Relaxed structures from a DFT study of Zr on Al's site near the interface of amorphous ZrO2 on amorphous Al2O3

They can include metastable forms and reference structures, such as a clean host or a free molecule. Learned potentials proposed many of the starting structures, and made any amorphous part.

A periodic cell (Al51O158Zr41, charge +1), relaxed in r2SCAN:
250
Lattice="11 0 0 0 11 0 0 0 23.5601" pbc="T T T"
Al 7.69 5.694 0.014
Al 3.228 7.136 0.029
O 0.654 4.508 0.096
Zr 10.974 6.563 0.108
Zr 4.551 2.31 0.429
Zr 1.06 9.461 0.368
O 9.573 3.084 0.497
O 3.682 5.404 0.487
O 2.261 0.152 0.567
O 7.06 7.232 0.608
Zr 8.068 1.807 0.81
O 10.065 8.29 1.023
Zr 8.026 8.925 1.022
Zr 4.441 10.001 0.981
O 1.624 7.516 1.228
O 4.33 7.783 1.356
O 8.547 10.957 1.446
O 0.804 1.924 1.649
O 7.407 4.939 1.623
O 6.275 9.821 1.717
Zr 5.303 5.834 1.868
O 4.311 1.115 1.985
O 4.966 3.723 2.021
Zr 10.954 3.79 2.117
O 10.199 5.864 2.094
O 0.79 9.714 2.406
O 6.937 1.644 2.606
O 3.345 9.893 2.671
Zr 2.098 0.61 2.751
O 1.608 4.287 2.97
Zr 10.599 7.973 3.038
O 8.479 8.902 3.102
Zr 2.893 7.962 3.199
O 3.865 6.18 3.317
Zr 8.24 5.284 3.432
Zr 7.364 10.769 3.389
O 6.595 6.609 3.468
Zr 5.165 2.458 3.608
O 9.479 3.546 3.568
O 1.223 6.942 3.922
O 3.283 1.677 4.094
O 9.008 0.62 4.305
O 6.968 3.886 4.345
O 9.38 6.889 4.406
O 1.02 0.666 4.464
Zr 2.573 5.004 4.508
O 6.138 9.543 4.513
O 4.389 4.025 4.701
Zr 7.484 7.914 4.914
O 10.98 8.885 4.946
Zr 8.384 2.449 5.05
O 3.403 8.421 5.072
O 6.462 1.466 5.156
Zr 10.454 10.736 5.532
O 1.797 3.376 5.556
O 7.553 5.916 5.826
O 8.617 9.44 5.762
Zr 2.383 1.374 5.966
O 4.205 0.296 6.086
Zr 5.734 4.872 6.067
Zr 10.961 7.08 6.053
O 1.671 5.886 6.22
Zr 4.746 9.333 6.195
O 10.223 1.893 6.262
O 10.238 5.122 6.317
O 4.26 6.101 6.558
O 6.526 8.251 6.706
O 1.361 10.793 6.765
O 8.078 3.258 6.881
Zr 5.745 1.325 7.246
O 4.894 3.238 7.162
Zr 0.816 4.076 7.182
O 7.817 0.725 7.477
O 1.107 8.023 7.505
Zr 8.546 5.189 7.585
Zr 7.846 9.633 7.615
O 9.967 10.472 7.613
O 9.453 7.221 7.747
O 1.725 2.337 7.836
Zr 2.902 6.905 7.847
O 5.853 10.331 7.926
O 3.784 8.726 8.047
Zr 9.506 1.679 8.104
O 6.501 5.1 8.059
Zr 0.79 9.832 8.415
O 3.917 0.923 8.506
O 10.174 3.678 8.56
O 1.622 5.315 8.615
O 6.257 2.238 9.081
Zr 5.171 3.981 9.122
O 0.06 0.871 9.444
O 4.229 5.905 9.511
O 8.499 9.216 9.533
Zr 2.392 1.628 9.668
O 8.71 5.509 9.662
Zr 4.458 10.24 9.657
O 2.196 10.352 9.773
Zr 9.567 7.411 9.925
O 3.285 3.496 9.985
O 0.119 8.708 10.112
O 8.863 2.166 10.231
O 2.388 7.309 10.23
O 5.905 8.507 10.273
O 6.277 0.014 10.506
Zr 2.21 5.22 10.536
Zr 9.783 4.111 10.687
O 3.935 0.891 10.981
Zr 6.919 1.845 10.963
O 0.855 3.696 11.016
O 6.013 3.807 11.031
Zr 4.58 7.208 11.067
O 10.74 5.997 11.198
Zr 7.396 9.506 11.254
Zr 10.378 0.768 11.357
O 3.728 9.057 11.386
Zr 1.66 8.889 11.529
O 1.563 1.271 11.671
O 8.58 7.762 11.658
O 8.374 0.365 12.066
O 3.35 5.817 12.193
O 6.31 6.416 12.217
O 8.458 4.269 12.255
Al 6.708 4.689 12.348
O 10.959 10.172 12.381
Al 3.2 0.688 12.555
O 10.362 2.289 12.65
Zr 1.27 2.857 12.94
O 1.254 7.405 12.929
O 6.581 2.008 12.983
Al 10.877 6.259 12.964
Al 7.646 7.254 13.168
O 7.075 9.021 13.218
O 2.237 10.289 13.322
O 4.663 0.073 13.452
O 0.919 4.829 13.561
O 3.036 2.115 13.698
Al 8.148 1.142 13.755
O 9.207 6.224 13.77
Al 2.828 6.54 13.763
O 3.773 8.066 13.99
O 6.733 4.519 14.124
Al 0.396 10.568 14.109
Al 5.536 1.374 14.264
Al 8.549 4.456 14.352
Al 3.721 9.845 14.358
O 9.607 0.292 14.626
O 8.638 2.667 14.575
O 4.394 5.725 14.66
O 0.843 1.431 14.77
O 6.929 0.382 14.858
O 6.802 7.272 14.934
Al 6.826 9.609 14.877
Al 4.956 7.389 15.182
O 0.397 9.303 15.234
Al 10.187 2.111 15.259
Al 5.389 4.451 15.271
O 2.009 6.277 15.324
O 10.486 4.032 15.476
Al 1.165 4.728 15.472
O 5.185 9.343 15.543
O 5.151 2.636 15.567
O 3.323 0.018 15.703
Al 2.462 1.625 15.717
O 8.234 9.192 15.872
O 2.274 3.462 15.98
O 8.318 5.258 16.113
Al 8.14 7.393 16.187
Al 9.196 10.65 16.436
O 9.89 7.141 16.537
Al 0.07 8.484 16.685
O 9.854 1.448 16.823
Al 10.04 5.333 16.771
O 4.202 7.29 16.835
O 5.711 4.867 17.031
Al 2.474 6.487 17.038
Al 4.315 10.361 17.108
O 0.783 5.389 17.236
Al 5.481 2.361 17.371
O 1.534 7.908 17.525
O 2.568 1.659 17.57
O 7.201 2.918 17.558
Al 7.423 4.737 17.553
O 10.322 9.85 17.611
O 7.962 0.14 17.746
O 5.352 0.683 17.713
O 7.192 7.193 17.691
Al 8.523 1.8 17.847
Al 2.485 3.444 17.845
Al 5.469 7.662 18.024
O 3.121 5.201 18.106
O 5.38 9.357 18.196
O 2.858 10.155 18.198
O 9.655 4.524 18.284
O 4.376 3.184 18.571
Al 4.818 4.984 18.654
Al 6.675 10.453 18.772
Al 2.047 8.811 18.92
O 1.144 3.531 19.051
Al 2.63 0.632 19.179
Al 0.184 4.997 19.209
O 7.538 5.196 19.26
Al 10.592 10.493 19.266
O 9.06 2.212 19.42
O 5.166 6.601 19.354
Al 7.884 7.117 19.448
O 0.807 0.732 19.496
O 7.491 9.02 19.614
O 9.584 7.069 19.68
O 0.56 9.123 19.808
Al 8.772 3.989 19.867
O 1.045 6.321 20.042
O 2.951 8.01 20.158
O 6.617 0.543 20.279
O 2.7 2.023 20.317
Al 0.936 2.309 20.331
Al 3.902 3.248 20.543
O 5.281 4.474 20.46
O 9.411 10.896 20.507
Al 10.927 7.649 20.55
O 3.682 10.681 20.62
Al 8.181 1.372 20.751
O 10.281 4.32 20.768
Al 2.611 6.359 20.943
O 7.122 7.097 21.127
O 7.816 3.168 21.166
Al 5.633 6.141 21.181
O 2.871 4.552 21.265
Al 7.136 8.844 21.328
Al 5.154 0.371 21.406
Al 3.871 8.964 21.358
O 4.971 2.295 21.598
O 5.553 9.454 21.737
Al 6.293 3.53 21.869
O 4.223 6.989 21.903
O 0.38 2.382 22.04
Al 9.48 10.649 22.248
O 0.022 8.097 22.272
O 8.394 1.016 22.494
Al 10.287 3.847 22.538
O 8.333 9.328 22.546
O 6.313 5.15 22.607
O 1.866 6.358 22.593
O 9.329 5.504 22.944
O 3.021 8.953 23.011
Al 2.411 4.559 23.056
O 10.993 10.96 23.061
O 4.978 0.424 23.193
O 2.671 2.783 23.383
Al 1.195 1.519 23.467
O 6.504 2.74 23.515

A periodic cell (Al51O158Zr41, charge -1, net moment 2 μB), relaxed in r2SCAN:
250
Lattice="11 0 0 0 11 0 0 0 23.5601" pbc="T T T"
Al 7.702 5.689 0.018
O 0.677 4.517 0.054
Zr 10.979 6.562 0.132
Zr 1.063 9.494 0.32
Zr 4.55 2.279 0.443
O 2.292 0.169 0.463
O 9.573 3.084 0.476
O 3.776 5.374 0.454
O 7.02 7.213 0.594
Zr 8.056 1.81 0.809
O 9.956 8.217 0.991
Zr 8 8.902 1.048
Zr 4.407 10.01 1.008
O 1.414 7.591 1.394
O 4.314 7.742 1.396
O 8.51 10.95 1.387
O 0.79 1.909 1.577
O 7.424 4.919 1.62
O 6.224 9.807 1.746
Zr 5.342 5.785 1.928
O 4.287 1.06 1.983
O 4.963 3.674 2.044
Zr 10.947 3.769 2.103
O 10.204 5.751 2.057
O 0.578 9.982 2.2
O 6.916 1.635 2.579
O 3.172 9.843 2.609
Zr 2.017 0.608 2.714
O 1.663 4.183 2.887
Zr 10.787 8.039 2.949
O 8.431 8.956 3.114
Zr 2.904 7.893 3.237
O 3.888 6.076 3.334
Zr 8.313 5.297 3.427
Zr 7.344 10.758 3.401
O 6.638 6.6 3.459
Zr 5.166 2.408 3.635
O 9.523 3.533 3.605
O 1.242 6.723 3.998
O 3.275 1.642 4.09
O 8.995 0.59 4.316
O 7.002 3.882 4.325
O 9.463 6.9 4.341
O 1.004 0.654 4.46
Zr 2.587 4.869 4.471
O 6.16 9.542 4.546
O 4.418 3.958 4.747
O 0.12 8.928 4.847
Zr 7.552 7.913 4.907
O 6.475 1.446 5.146
Zr 8.39 2.437 5.069
O 3.416 8.396 5.086
O 1.719 3.312 5.546
Zr 10.445 10.706 5.547
O 7.626 5.913 5.798
Zr 0.217 7.029 5.786
O 8.695 9.37 5.811
Zr 2.382 1.333 5.961
O 4.239 0.253 6.102
Zr 5.808 4.848 6.066
O 1.842 5.777 6.246
Zr 4.777 9.28 6.236
O 10.21 1.838 6.275
O 10.31 5.324 6.502
O 4.378 6.097 6.629
O 6.541 8.214 6.683
O 1.38 10.748 6.765
O 8.1 3.298 6.859
O 4.974 3.194 7.15
Zr 0.844 4.064 7.248
Zr 5.785 1.25 7.269
O 7.848 0.66 7.482
O 1.08 7.921 7.458
Zr 8.558 5.243 7.645
O 10.009 10.409 7.636
Zr 7.922 9.461 7.704
O 1.762 2.306 7.833
Zr 2.942 6.817 7.886
O 8.963 7.441 8.022
O 5.893 10.257 7.976
Zr 9.509 1.629 8.132
O 6.536 5.099 8.055
O 3.767 8.684 8.069
Zr 0.81 9.73 8.393
O 3.936 0.875 8.517
O 10.177 3.642 8.551
O 1.676 5.259 8.657
O 6.28 2.202 9.091
Zr 5.21 3.948 9.089
O 0.071 0.858 9.467
O 4.281 5.86 9.531
Zr 2.377 1.576 9.681
O 8.742 5.47 9.7
O 8.585 9.442 9.719
Zr 4.466 10.218 9.671
O 2.186 10.306 9.767
O 3.362 3.42 9.926
Zr 9.494 7.427 10.026
O 0.146 8.617 10.098
O 8.841 2.144 10.22
O 2.428 7.247 10.267
O 5.939 8.523 10.3
O 6.232 0.043 10.571
Zr 2.336 5.091 10.605
Zr 9.816 4.066 10.739
O 0.86 3.64 10.853
O 3.903 0.851 10.987
Zr 6.912 1.864 10.994
O 6.028 3.825 11.017
Zr 4.589 7.203 11.063
O 10.675 5.972 11.275
Zr 7.38 9.578 11.327
Zr 10.36 0.804 11.372
O 3.724 9.044 11.402
Zr 1.662 8.836 11.51
O 1.577 1.238 11.714
O 8.512 7.787 11.725
O 8.333 0.45 12.134
O 8.425 4.285 12.309
O 3.413 5.885 12.253
O 6.286 6.422 12.252
Al 6.681 4.696 12.362
O 10.934 10.181 12.382
O 10.389 2.449 12.485
Al 3.186 0.625 12.563
Zr 1.387 2.957 12.834
O 6.482 2.048 13.007
Al 10.853 6.267 13.004
O 1.24 7.408 12.966
Al 7.595 7.274 13.217
O 7.051 9.043 13.292
O 2.216 10.256 13.363
O 4.671 10.974 13.422
O 0.877 4.845 13.597
Al 8.05 1.197 13.806
O 3.187 2.03 13.766
O 9.181 6.253 13.816
Al 2.814 6.56 13.793
O 6.695 4.524 14.143
O 3.753 8.069 14.062
Al 0.409 10.583 14.094
Al 5.354 1.413 14.229
Al 8.514 4.477 14.314
Al 3.71 9.83 14.384
O 9.558 0.332 14.626
O 8.656 2.7 14.56
O 4.364 5.728 14.727
O 0.854 1.415 14.755
O 6.822 0.455 14.893
Al 6.793 9.691 14.914
O 6.775 7.238 14.967
Al 10.207 2.122 15.236
Al 4.947 7.385 15.223
Al 5.374 4.457 15.303
O 0.319 9.353 15.266
O 1.98 6.287 15.351
O 10.497 4.024 15.527
Al 1.153 4.725 15.473
O 5.123 2.66 15.614
O 5.185 9.336 15.607
O 3.355 0.024 15.716
Al 2.478 1.632 15.672
O 8.208 9.216 15.882
O 2.273 3.471 15.976
O 8.307 5.257 16.115
Al 8.127 7.406 16.18
Al 9.225 10.659 16.418
O 9.874 7.149 16.544
Al 0.05 8.49 16.703
O 9.881 1.46 16.814
Al 10.025 5.332 16.763
O 4.183 7.302 16.877
O 5.723 4.885 17.056
Al 2.455 6.489 17.057
Al 4.333 10.351 17.121
O 0.762 5.419 17.273
Al 5.49 2.35 17.38
O 1.522 7.922 17.539
O 2.562 1.656 17.554
O 7.208 2.921 17.583
Al 7.435 4.74 17.566
O 10.305 9.846 17.638
O 7.976 0.161 17.733
O 5.362 0.675 17.738
O 7.197 7.211 17.698
Al 8.553 1.814 17.837
Al 2.483 3.435 17.835
Al 5.472 7.665 18.039
O 3.111 5.196 18.108
O 5.385 9.356 18.246
O 2.867 10.156 18.206
O 9.632 4.52 18.275
O 4.368 3.178 18.562
Al 4.808 4.978 18.648
Al 6.695 10.466 18.764
Al 2.049 8.82 18.931
O 1.127 3.542 19.031
Al 2.621 0.648 19.16
Al 0.177 5.022 19.191
O 7.544 5.215 19.274
Al 10.583 10.492 19.282
O 9.099 2.208 19.417
O 5.165 6.59 19.352
Al 7.923 7.139 19.428
O 0.8 0.734 19.484
O 9.627 7.056 19.643
O 7.549 9.043 19.595
O 0.565 9.13 19.823
Al 8.772 3.989 19.861
O 1.058 6.314 20.082
O 2.951 8.02 20.177
O 6.626 0.551 20.268
O 2.68 2.041 20.298
Al 0.911 2.32 20.303
O 5.272 4.46 20.445
Al 3.888 3.253 20.548
O 9.403 10.896 20.517
Al 10.939 7.649 20.559
O 3.669 10.706 20.628
Al 8.19 1.373 20.736
O 10.274 4.332 20.756
Al 2.623 6.369 20.971
O 7.794 3.152 21.122
Al 5.695 6.124 21.132
O 7.152 7.121 21.09
O 2.868 4.569 21.278
Al 7.159 8.863 21.303
Al 3.884 8.999 21.342
Al 5.166 0.377 21.402
O 4.96 2.285 21.587
O 5.568 9.466 21.668
Al 6.289 3.515 21.858
O 4.293 6.975 21.866
O 0.381 2.399 22.012
O 0.039 8.087 22.271
Al 9.451 10.66 22.266
O 8.381 1.038 22.481
Al 10.298 3.864 22.529
O 6.378 5.144 22.544
O 8.314 9.335 22.55
O 1.949 6.414 22.673
O 9.335 5.508 22.93
O 3.095 8.919 23.022
O 0.002 10.973 22.984
Al 2.441 4.567 23.075
O 5.012 0.404 23.193
Al 1.205 1.52 23.412
O 2.691 2.79 23.369
O 6.487 2.745 23.504
Al 3.435 7.107 23.507

A periodic cell (Al51O158Zr41, charge -1), relaxed in r2SCAN:
250
Lattice="11 0 0 0 11 0 0 0 23.5601" pbc="T T T"
Al 7.729 5.702 0
O 0.71 4.517 0.137
Zr 0.007 6.569 0.144
Al 3.257 7.145 0.052
Zr 4.603 2.276 0.422
Zr 1.091 9.477 0.42
O 9.625 3.08 0.523
O 3.709 5.412 0.505
O 2.297 0.149 0.604
O 7.105 7.247 0.552
Zr 8.118 1.8 0.84
O 10.097 8.296 1.05
Zr 4.467 9.987 1.041
Zr 8.042 8.937 1.054
O 1.67 7.533 1.227
O 4.37 7.773 1.383
O 8.624 10.939 1.366
O 7.427 4.95 1.603
O 0.879 1.953 1.694
O 6.309 9.839 1.757
Zr 5.322 5.801 1.889
O 4.317 1.095 1.999
O 4.985 3.676 1.99
O 10.226 5.865 2.102
Zr 0.027 3.817 2.173
O 0.779 9.758 2.437
O 6.949 1.577 2.58
O 3.345 9.869 2.713
Zr 2.129 0.622 2.838
Zr 10.617 8.015 3.075
O 8.491 8.914 3.116
O 1.586 4.266 3.2
Zr 2.931 7.918 3.24
O 3.888 6.124 3.334
Zr 8.264 5.299 3.417
O 6.621 6.641 3.412
Zr 7.395 10.739 3.503
Zr 5.192 2.388 3.575
O 9.509 3.567 3.552
O 1.221 7.026 3.902
O 9.105 0.666 4.178
O 3.335 1.63 4.175
O 6.976 3.864 4.222
O 9.382 6.903 4.401
O 1.056 0.709 4.538
O 6.084 9.455 4.48
O 4.478 3.96 4.644
Zr 2.705 4.965 4.686
Zr 7.473 7.909 4.91
Zr 8.416 2.457 5.004
O 10.893 8.897 5.004
O 6.565 1.345 5.096
O 3.418 8.325 5.118
Zr 10.466 10.792 5.518
O 7.54 5.929 5.737
O 8.474 9.629 5.674
O 2.035 3.337 5.816
O 4.309 0.232 6.028
Zr 5.84 4.747 6.005
Zr 10.897 7.062 6.082
Zr 2.498 1.296 6.174
O 1.594 5.874 6.193
Zr 4.758 9.279 6.229
O 10.043 1.903 6.268
O 10.177 5.072 6.282
O 4.163 5.879 6.49
O 7.748 3.378 6.694
O 6.55 8.242 6.726
O 1.363 10.726 6.779
O 4.898 3.161 7.075
Zr 5.809 1.323 7.204
Zr 0.721 4.049 7.214
O 1.099 7.99 7.491
O 7.848 0.763 7.643
Zr 8.504 5.164 7.587
Zr 7.835 9.667 7.613
O 9.962 10.431 7.577
O 9.41 7.226 7.675
Zr 2.859 6.817 7.823
O 1.255 2.164 7.91
O 5.826 10.346 7.927
O 6.46 5.167 8.007
O 3.779 8.648 8.033
Zr 9.631 1.587 8.249
O 3.646 0.931 8.304
Zr 0.729 9.75 8.439
O 9.974 3.667 8.482
O 1.454 5.327 8.572
O 6.13 2.21 9.048
Zr 5.13 3.998 9.022
O 4.191 5.895 9.442
O 8.429 9.173 9.515
O 10.897 0.673 9.647
O 8.674 5.524 9.633
Zr 4.365 10.267 9.622
Zr 2.196 1.632 9.691
O 3.282 3.43 9.734
O 2.122 10.329 9.747
Zr 9.482 7.374 9.963
O 0.089 8.582 10.089
O 8.779 2.186 10.201
O 2.365 7.292 10.252
O 5.813 8.581 10.276
O 6.176 0.045 10.481
Zr 2.286 5.12 10.49
O 0.851 3.514 10.587
Zr 9.8 4.06 10.714
O 3.839 0.876 10.873
Zr 6.839 1.878 10.908
O 5.931 3.864 10.936
Zr 4.462 7.231 11.021
Zr 7.308 9.547 11.233
O 10.694 5.917 11.269
O 3.641 9.116 11.387
Zr 1.591 8.859 11.533
Zr 10.278 0.878 11.617
O 8.521 7.797 11.671
O 1.538 1.261 11.754
O 8.206 0.447 12.006
O 8.331 4.35 12.232
O 6.234 6.47 12.186
Al 6.588 4.736 12.283
O 3.36 5.956 12.252
O 10.415 2.728 12.376
O 10.991 10.121 12.355
Al 3.157 0.673 12.502
Zr 1.556 3.185 12.617
O 6.461 2.136 12.918
Al 10.854 6.241 13.007
O 1.182 7.442 13.028
Al 7.557 7.293 13.153
O 7.015 9.063 13.221
O 4.641 0.021 13.384
O 3.394 2.223 13.444
O 2.189 10.316 13.447
Al 8.013 1.329 13.699
O 0.889 4.861 13.659
O 9.163 6.257 13.778
Al 2.795 6.594 13.81
O 9.783 0.696 13.963
Al 5.218 1.573 14.079
O 6.621 4.575 14.078
O 3.705 8.127 14.11
Al 0.409 10.687 14.089
Al 8.418 4.534 14.201
Al 3.718 9.9 14.393
O 8.639 2.81 14.52
O 4.354 5.781 14.724
O 6.866 0.524 14.789
Al 6.807 9.776 14.842
O 0.933 1.358 14.934
O 6.778 7.244 14.923
Al 10.242 2.157 15.075
Al 4.951 7.436 15.213
Al 5.345 4.493 15.284
O 2.001 6.263 15.386
Al 1.231 4.658 15.504
O 10.9 9.68 15.458
O 5.124 2.698 15.576
O 10.616 3.924 15.637
O 5.214 9.392 15.585
O 3.374 0.079 15.762
O 8.212 9.225 15.811
Al 2.362 1.561 15.96
O 2.37 3.43 16.078
O 8.35 5.256 16.072
Al 8.143 7.385 16.122
O 9.72 1.259 16.537
O 9.912 7.139 16.494
Al 9.318 10.466 16.544
Al 10.076 5.298 16.741
Al 0.042 8.489 16.753
O 4.221 7.323 16.887
O 5.75 4.886 17.04
Al 2.489 6.488 17.08
Al 4.381 10.371 17.138
Al 5.515 2.355 17.324
O 0.811 5.433 17.322
O 7.243 2.886 17.495
Al 7.47 4.697 17.504
O 1.562 7.967 17.496
O 5.397 0.695 17.741
O 2.556 1.644 17.731
Al 8.535 1.713 17.732
O 7.247 7.228 17.672
O 8.008 0.047 17.785
O 10.296 9.72 17.849
Al 2.567 3.451 17.924
Al 5.524 7.668 18.039
O 3.172 5.229 18.17
O 2.904 10.161 18.236
O 9.694 4.5 18.266
O 5.414 9.358 18.251
O 4.418 3.185 18.566
Al 4.888 4.986 18.668
Al 6.733 10.411 18.818
Al 2.103 8.803 18.937
O 1.201 3.543 19.095
Al 0.224 5.009 19.179
O 7.583 5.17 19.212
Al 2.673 0.602 19.288
O 9.085 2.147 19.319
O 5.261 6.599 19.371
Al 7.938 7.088 19.431
Al 10.655 10.453 19.42
O 0.842 0.721 19.596
O 7.55 8.979 19.643
O 9.649 7.041 19.666
Al 8.82 3.935 19.807
O 0.669 9.102 19.916
O 1.09 6.304 20.068
O 3.032 7.976 20.142
O 6.662 0.505 20.301
O 2.741 2.024 20.388
Al 0.98 2.334 20.38
O 5.325 4.46 20.463
Al 3.956 3.24 20.571
Al 10.97 7.617 20.585
O 9.447 10.884 20.592
Al 8.232 1.346 20.721
O 3.715 10.665 20.661
O 10.308 4.257 20.761
Al 2.662 6.342 20.955
O 7.838 3.129 21.084
O 7.203 7.051 21.136
Al 5.691 6.125 21.189
O 2.928 4.545 21.292
Al 5.213 0.331 21.431
Al 7.197 8.798 21.353
Al 3.922 8.928 21.378
O 5.027 2.268 21.605
O 5.606 9.422 21.718
Al 6.357 3.498 21.867
O 4.277 6.977 21.915
O 0.437 2.393 22.091
O 0.022 8.069 22.299
Al 9.479 10.68 22.348
O 8.415 1.064 22.493
Al 10.33 3.845 22.566
O 6.366 5.119 22.594
O 1.909 6.36 22.601
O 8.357 9.331 22.572
O 9.378 5.489 22.945
O 3.07 8.948 23.024
Al 2.455 4.561 23.075
O 0.029 10.971 23.096
O 5.023 0.381 23.213
O 2.728 2.786 23.403
Al 1.244 1.525 23.517
O 6.554 2.725 23.511
